Computed values

* amorphous InGaZnO4, O atom (bonded to 1 In and 2 Ga; 3.82 Å from the defect) at interstitial H (charge +1; as a hydroxyl; nearest metals In at 2.4 Å, Zn at 2.5 Å, Zn at 2.6 Å, In at 2.6 Å and Ga at 2.7 Å): HSE06 on r2SCAN geometries (remark: such values missed their lab check; a learned potential made the glass) nuclear quadrupole coupling constant C_Q of ¹⁷O 5.31 MHz
* rearranged form of amorphous SiO2 with F, one impact of a neutral 5 eV H atom, incident along the normal, on a line that passes 0.56 Å from F 1.4 Å below the top and 0.92 Å from Si 2.3 Å below the top, slab at 0 K, at the moment of the greatest force on the projectile: r2SCAN molecular dynamics (remark: one trajectory, not a mean; a learned potential made the glass) force felt by the impacting particle 8.9 eV/Å, separation between the projectile and its nearest F neighbour 0.94 Å, vertical distance of the projectile below the host's top atom (negative above it) 0.79 Å, instantaneous projectile kinetic energy 1.13 eV
* Ru(0001), with a full layer of H in fcc hollows, recoil ejection of H from the surface, kick along the outward normal to the H atom, which has 3 H-Ru bonds to the surface and is outermost, 1.01 nm² cell at 0 K, one trajectory after a recoil of 2.982 eV: r2SCAN molecular dynamics surface-normal KE of H (t = 2.33 fs) 2.39 eV, surface-normal KE of H (t = 5.17 fs) 1.27 eV, surface-normal KE of H (t = 9.47 fs) 0.47 eV, surface-normal KE of H (t = 14.95 fs) 0.24 eV
* hydroxylated monoclinic HfO2(-111), with 2.3 terminal OH and 2.3 bridging OH per nm², surface Hf atom (bonded to 7 O; 1.6 Å below the adsorbate-free surface's top heavy atom) beside intact adsorbed acetone, coverage 0.76 per nm²: HSE06 ΔSCF on r2SCAN+rVV10 geometries (remark: its lab check passed, but had no case like this; its calibration, in a metal, may not carry over; a bond of the surface opens; less sure for a transition metal in a compound) Hf 4f7/2 BE (vs. E_vac of the adsorbate-free surface, one-point calibration to experiment) 21.61 eV
* Si(100)-(2×1):H (one H per dimer atom), reaction Si-H* + SiH3(NSi2H6) → Si-SiH3* + disilazane (ligand exchange on a hydrogen-ended surface), 1.18 nm² cell: r2SCAN+rVV10 (remark: its k-points omit Γ, so the gap may be too wide) ε_HOMO of the starting slab relative to the vacuum level -5.25 eV, E_LUMO − E_vac of the slab before reaction -3.56 eV, ε_HOMO of the product slab relative to the vacuum level after removal of any volatile product -5.27 eV